Computed values

At the RPBE//rev-vdW-DF2 level, CH3CH2I* → CH3CHI* + H* on Cp-precovered Mo(110) (2.3 Cp/nm²) (1.75 nm² cell) (remark: any barrier to entering the layer is left out; only an estimate, as no saddle converged; a reactant or product has no intact minimum; further bonds break past the saddle) shows an energy of the activated complex relative to the reactant in the gas phase of 0.69 eV.

At the DFT-PBEsol level, Re_6 cluster adsorbed on Ag(111) (lowest form found, unreacted with the surface) (remark: the same calculation in r2SCAN+rVV10 missed its lab check; rests on an intact structure that is metastable against reacting with the surface) shows an energy required to detach a single atom from the cluster onto the bare surface as an isolated adatom of 5.04 eV.

According to a mean-field microkinetic model on rev-vdW-DF2 (worse than guessing on published processes), thermal ALD of ScSi on Sc/Si-terminated ScSi(010) (axes c < a < b) from ScCp2Cl, then SiHCl3, then H2 (doses: 10 Pa for 2 s then 100 Pa for 10 s then 100 Pa for 10 s, with 5 s purges) (remark: this model missed its lab check; the model has no silicide that is richer in Si; the model has no sink for the precursor's carbon, so any that stays limits growth; some by-products' volatility is assumed; saturation is unsure, as dense layers rebuild the surface; no growth of ScSi; that may be false, as this functional puts deposition too far uphill) has a net Sc gain per ALD cycle at a substrate temperature of 200 °C of 0.00 atoms/nm², a net Sc gain per ALD cycle at a substrate temperature of 300 °C of 0.00 atoms/nm² and a net Sc gain per ALD cycle at a substrate temperature of 400 °C of 0.00 atoms/nm².

At the r²SCAN+rVV10//rev-vdW-DF2 level, the decomposition of SiH2Cl2* to SiHCl2* + H* over Ni/Si-terminated NiSi(111) in the presence of preadsorbed atomic chlorine (6.9 atoms/nm²) (1.16 nm² cell) (remark: the same calculation in rev-vdW-DF2 missed its lab check on clean surfaces' barriers; the layer rearranges into a higher form than its reference, and a lower one may exist) shows an activation barrier for the back reaction starting from separately adsorbed products of 0.69 eV.

At the r²SCAN+rVV10 level, the etch step *GaF + *NH + HCl(g) → *GaF-Cl + *NH-H (HCl splitting its H-Cl bond over GaF and NH) on GaN(10-10), with one F on each top Ga and one H on each top N (0.99 nm² cell) (remark: not checked against measurements) shows an activation energy from the adsorbed state of 1.89 eV, a TS energy relative to isolated reactants of 1.39 eV and an energy barrier for the reverse reaction of 0.52 eV.

At the DFT-r2SCAN level, an O atom (bonded to 1 In and 2 Ga; 3.43 Å from the defect) at an O vacancy with one H 2.6 Å away (charge -1; as H on metal; the missing O was bonded to 1 In and 2 Ga; the metals nearest to the vacant site are Ga at 1.4 Å, In at 1.9 Å, Ga at 2.1 Å, Zn at 3.1 Å and Ga at 3.4 Å) in amorphous oxide with a metal composition of In:Ga:Zn = 1:4:1 (remark: such values missed their lab check; a learned potential made the glass; metals trap two of the electrons, and in HSE06 such forms are almost never as stable as charge +1) shows a ¹⁷O quadrupole coupling C_Q (eQV_zz/h) of 5.28 MHz and a η_Q of 0.59.

According to PBE0-D3(BJ)/SMD//B3LYP-D4 with no outer waters, the aqueous conversion of [Hg(SO4)(OH)(H2O)2]⁻ (distorted seesaw, singlet, ligand bound by 1 sulfuryl O) to [Hg(SO4)(OH)]⁻ (linear, singlet, ligand bound by 1 sulfuryl O) (balanced by liquid water; ligand, in any protonation state: sulfate) (remark: not checked against measurements) has a ΔG°(25 °C) of -10.9 kJ mol⁻¹.

At the r²SCAN+rVV10//rev-vdW-DF2 level, the reaction AlI3* → AlI2* + I* on Al-terminated γ-TiAl(110) precovered with 3.7 CH3CH(CH3)O per nm² (1.37 nm² cell) (remark: the same calculation in rev-vdW-DF2 missed its lab check on clean surfaces' barriers; the saddle has no imaginary mode on a rigid slab; the layer rearranges into a higher form than its reference, and a lower one may exist; the search may have missed a lower arrangement of the layer; the barrier may be too low, as DFT didn't follow the whole path; any barrier to entering the layer is left out; an earlier saddle may be higher; the slab's lower magnetic state isn't used) shows an energy of the activated complex relative to the reactant in the gas phase of -0.72 eV.

According to DFT-HSE06, a regular C–C bond with 2 extra H near the interface of SiO2 on both polar faces of 4H-SiC (model 4) (1.1 Å into the 4H-SiC from interface 1, the Si face, (0001), of 4H-SiC against SiO2) (remark: one site in one model) has a Hirshfeld spin on the main spin-bearing atom, C, q = -1 of 0.53 μ_B.

At the r²SCAN+rVV10 on rescaled r²SCAN geometries level, C migration by the interstitial mechanism in NbSi2 (P6222) (remark: not checked against measurements) shows an activation barrier for 3D migration neglecting zero-point vibrational energy of 1.21 eV and a 3D diffusion barrier with r2SCAN zero-point correction of 1.19 eV.

According to DFT-HSE06, a Ga dangling bond (backed by two Sb and one O) near the interface of Al2O3 on Ga-terminated GaSb(001) (0.2 Å into the GaSb from interface 1, the upper cation-terminated (001) face of GaSb against Al2O3, total charge 0, reaction: Ga• + HF → Ga-F + H) (remark: one path at one site in one model; an end point may not be fully relaxed; not checked against measurements) has a reaction energy at infinite separation of reactants and products of 0.79 eV.

According to HSE06 ΔSCF on r²SCAN geometries, an In atom (with a share of the trapped electrons; neighbours O at 2.16, 2.17, 2.28 and 2.33 Å; nearest metal In at 2.86 Å; 1.6 Å from the defect) at an O vacancy with one H 2.8 Å away (charge -1; as H on metal; the missing O was bonded to 3 In; the metals nearest to the vacant site are In at 1.6 Å, In at 1.8 Å, In at 2.3 Å, In at 3.2 Å and Ga at 3.6 Å) in amorphous oxide with a metal composition of In:Ga:Zn = 3:1:1 (remark: not checked against measurements; a learned potential made the glass; it may ionize in a larger cell; metals trap two of the electrons, and in HSE06 such forms are almost never as stable as charge +1; without the cell's charged background, about 0.2 eV higher per unit of positive charge) has a XPS chemical shift ΔE_b of the In 3d level relative to its mean in the defect-free film of -0.27 eV.

At the r²SCAN+rVV10 on rescaled rev-vdW-DF2 geometries level, outward N diffusion at RuAl(100) (Al-terminated) (the most weakly bound atom of an adsorbed layer of 5.6 N atoms/nm² (4 per cell), with the others left on the surface, from its most stable site up to 2.15 Å deep to that on the surface) (remark: not checked against measurements; metastable, as a structure with another adatom moved lies lower; the saddle leads to a state with another adatom moved; not the effective barrier, as the route passes a lower minimum that would trap the atom) shows a saddle-point energy relative to the initial site, ZPE not included of 0.42 eV.

According to DFT-r2SCAN, an In atom (bonded to 6 O; 3.81 Å from the defect) at interstitial H (charge -1; as H on metal; nearest metals Zn at 1.8 Å, In at 1.9 Å, In at 2.9 Å, In at 3.3 Å and In at 3.4 Å) in amorphous In-Ga-Zn oxide (In:Ga:Zn = 10:1:1) (remark: not checked against measurements; a learned potential made the glass; the structure isn't a minimum in HSE06; usually not the lowest form at this charge; without the cell's charged background, about 0.2 eV higher per unit of positive charge; with the core hole its sign may differ) has an In 1s binding energy shift in the initial-state approximation, relative to the In mean in the pristine film of -0.52 eV and an In 1s binding energy shift in the initial-state approximation, relative to the same atom without the defect of -0.18 eV.

According to DFT-PBEsol, rock-salt CaO with 1 Mg for Ca in 16 formula units (stress-free, space group Im-3m, pseudocubic axes a ≤ b ≤ c, single domain at 0 K and fixed strain) (remark: the same calculation in r2SCAN+rVV10 missed its lab check) has an average static dielectric constant of 17.4, a total (electronic + ionic) dielectric constant along a of 17.4, a zero-frequency dielectric constant for E ∥ b of 17.4 and a static dielectric tensor component ε_cc of 17.4.

According to r²SCAN+rVV10 with HSE06 band edges, Bi replacing Al in cubic In3AlAs4 (P-43m, cubic) (alloy with ordered site occupancies) (remark: such peaks were too low in GaN) has a PL peak position for radiative hole capture by the 0 charge state of 0.54 eV.